{"compound": "Ag9Cu", "space_group": "Pmmm", "method": "EAM (force field)", "shear modulus (Hill average) [GPa]": 28.29, "Young's modulus (Hill average) [GPa]": 77.99, "Poisson's ratio (Hill average)": 0.378, "longitudinal speed of sound in a polycrystal [km/s]": 3.738, "transverse speed of sound in a polycrystal [km/s]": 1.654, "elastic Debye temperature [K]": 217.8}
{"compound": "Cu2SiTe3", "space_group": "Cm", "system": "point defect Si(Te)× (next to 2 Cu and 2 Si), 30-atom cell", "method": "AM05", "density of states within about 0.4 eV of the Fermi level [states/eV per atom]": 0.290}
{"compound": "InGa2Al5N8", "space_group": "C222", "system": "point defect H(i)×, 32-atom cell, from the pure elements", "method": "DFT-r2SCAN", "formation energy [eV]": 2.9}
{"compound": "red lead (Pb3O4)", "space_group": "Pbam", "system": "(100) facet, 13.6 Å film", "method": "DFT (LDA)", "electron affinity [eV]": 5.2}